According to r²SCAN, tetragonal BiGaO12Pb3Ti2Zr in P42mc has a crystallographic density Dx of 7.98 g/cm3, a formation energy ΔEcp relative to the most competing phases of 49 meV atom⁻¹ and a cohesive energy of 5.47 eV/atom. According to r²SCAN, orthorhombic Al3Os4Ta in Pmma has a crystallographic density Dx of 14.80 g/cm3, a formation energy ΔEcp relative to the most competing phases of 161 meV atom⁻¹, a cohesive energy of 6.80 eV/atom and a density of states at the Fermi level of 0.27 per eV per atom. At the r²SCAN+rVV10 level, InGaAl2N4 in Pmn21 shows a crystallographic density Dx of 5.22 g/cm3, a formation energy ΔEcp relative to the most competing phases of 23 meV atom⁻¹ and a cohesive energy of 5.08 eV/atom. At the r²SCAN level, HfRuRh2In2 in P4/nmm shows a crystallographic density Dx of 11.99 g/cm3, a formation energy ΔEcp relative to the most competing phases of -3 meV atom⁻¹, a cohesive energy of 5.39 eV/atom and a density of states at the Fermi level of 0.30 per eV per atom. At the r²SCAN level, Sc6Al2N in Fm-3m shows a crystallographic density Dx of 3.22 g/cm3, a formation energy ΔEcp relative to the most competing phases of 50 meV atom⁻¹, a cohesive energy of 4.76 eV/atom and a density of states at the Fermi level of 0.90 per eV per atom. At the r²SCAN level, ErReB4 in Pbam shows a crystallographic density Dx of 10.79 g/cm3, a formation energy ΔEcp relative to the most competing phases of 0 meV atom⁻¹ and a density of states at the Fermi level of 0.25 per eV per atom. At the r²SCAN+rVV10 level, cubic BrF2In3 in Pn-3m shows a crystallographic density Dx of 3.86 g/cm3 and a cohesive energy of 3.22 eV/atom. According to r²SCAN, hexagonal B4InSc3 in P-6m2 has a crystallographic density Dx of 4.60 g/cm3, a formation energy ΔEcp relative to the most competing phases of 47 meV atom⁻¹, a cohesive energy of 5.67 eV/atom and a density of states at the Fermi level of 0.47 per eV per atom.